Within GGA-PBEsol, Cd at the Al position (CdAl) in AlFe2B2 (P4/mbm) (1 in 6) is found to have a substitution energy E_sub of 2.8 eV.

A 2D form of Cu2Ca3O4Br2 (I4/mmm) (1 layer) was studied in r²SCAN+D3(BJ)-ATM, where its ΔHf equals -2.2 eV/atom.